Simulation summary

At the HSE06 level, TeO2 [#152] shows a ΔHf of -0.93 eV per atom. As measured, TeO2 (P41212) has a formation enthalpy of -77.69 kcal/mol, or -1.123 eV/atom (298 K).

According to r²SCAN, the (10-12) surface of ScAlTeO6 [P-31c] has an ionization energy of 7.10 eV.